First-principles data

PBEsol gives the band of the Si-O stretch of OH bonded to Si (mixed with the bend of OH bonded to Si; motion of the slab's own bonds; 8 modes per cell) at the reacting site before the step O-H* + MoCl5 → O-MoCl4* + HCl on SiO$_{2}$(101) (α-cristobalite, 4.9 single silanols/nm²) (1.6 nm² surface cell) (remark: not checked against measurements; rough, from few k-points) an infrared intensity per cell, sum of the two in-plane polarizations of 960 km/mol.